Calculated properties

Crystal  Space group  System  Theory  Remark  Result
ZrCuAl  P6̄2m  -  DFT-LDA  -  density of electronic states g(E) within roughly 0.2 eV on either side of the Fermi level 0.440 states/eV per atom
Ni₂CuTi₅  Imm2  using the Ni₂CuAl₅ cell parameters  rMS-RPBEl  -  density of electronic states g(E) within roughly 0.2 eV on either side of the Fermi level 1.229 states/eV per atom
ordered Hg₀.₅Mg₀.₅S₀.₂₅Te₀.₇₅  Pmmm  -  GAM  -  density of electronic states g(E) within roughly 0.2 eV on either side of the Fermi level 0.318 states/eV per atom
Ti2SiCrC4  P3m1  on the lattice of Ti2SiMoC4  TPSS  doubtful: the run may have ended in a false, metastable or unconverged electronic or spin state  density of electronic states g(E) within roughly 0.2 eV on either side of the Fermi level 0.570 states/eV per atom; maximum local spin moment 0.000 Bohr magnetons
Fe₂InN  P6₃/mmc  -  WC  -  density of electronic states g(E) within roughly 0.2 eV on either side of the Fermi level 0.444 states/eV per atom; spin polarization near the Fermi level -13.01 %; maximum local spin moment 0.853 Bohr magnetons
FeB-type manganese monoboride  Pnma  uniaxial [010] strain of +0.75%  DFT (r2SCAN)  -  density of electronic states g(E) within roughly 0.2 eV on either side of the Fermi level 0.213 states/eV per atom; spin polarization near the Fermi level -0.60 %; maximum local spin moment 2.169 Bohr magnetons
D019 MoCo3  P63/mmc  -0.5% biaxial strain in the (0001) plane  PBEsol+SOC  -  density of electronic states g(E) within roughly 0.2 eV on either side of the Fermi level 0.814 states/eV per atom; maximum local spin moment 0.335 Bohr magnetons; magnitude of the largest atomic orbital magnetic moment 0.011 Bohr magnetons
LaCrC₂  Amm2  -  rSCAN  -  density of electronic states g(E) within roughly 0.2 eV on either side of the Fermi level 0.323 states/eV per atom; mean magnitude of the group velocity on the Fermi surface 4.000 10⁵ m/s; spin polarization near the Fermi level 19.06 %; maximum local spin moment 1.871 Bohr magnetons
CrMn3  Pm-3m  -  DFT-LDA  -  density of electronic states g(E) within roughly 0.2 eV on either side of the Fermi level 1.254 states/eV per atom; mean magnitude of the group velocity on the Fermi surface 4.189 10⁵ m/s
CoPdNi₄  C2/m  uniaxial [100] strain of +3%  hybrid DFT (HSE06)  doubtful: the cells may be in different spin or electronic states, so their differences needn't come from the stated change  density of electronic states g(E) within roughly 0.2 eV on either side of the Fermi level 0.224 states/eV per atom; spin polarization near the Fermi level -3.56 %; maximum local spin moment 2.121 Bohr magnetons
Co3CuAl3  R3m  -  DFT (PBEsol)  -  density of electronic states g(E) within roughly 0.2 eV on either side of the Fermi level 0.727 states/eV per atom; spin polarization near the Fermi level -40.52 %; maximum local spin moment 1.745 Bohr magnetons
CoNiAl₆  R3m  -  DFT (r2SCAN)  -  density of electronic states g(E) within roughly 0.2 eV on either side of the Fermi level 0.487 states/eV per atom; spin polarization near the Fermi level -20.45 %; maximum local spin moment 1.676 Bohr magnetons